Simulation summary

niobium trialuminide (space group I4/mmm, #139), D022 lattice held at a constant hydrostatic pressure of 4 GPa and strained in tension along [001], other stresses relaxed, stress and strain counted from the state at pressure by DFT-r2SCAN → separation of the neighboring aluminum atoms pulled apart most under tensile loading to 12.5% strain 3.037 angstrom, separation of the neighboring aluminum atoms pulled apart most under tensile loading to 15% strain 3.077 angstrom